Calculated properties

[r2SCAN] CoBaOS [Cmcm], for T = 300 K: cubic anharmonicity of the forces at classical thermal amplitudes as a percentage of the harmonic term = 21, percentage share of four-phonon interactions in the scattering of heat-conducting phonons = 8, wave-like tunneling share of κL in percent = 4
[r2SCAN] NiBa₂N₂ [I4/mmm], for T = 300 K: cubic anharmonicity of the forces at classical thermal amplitudes as a percentage of the harmonic term = 21, percentage share of four-phonon interactions in the scattering of heat-conducting phonons = 9, wave-like tunneling share of κL in percent = 3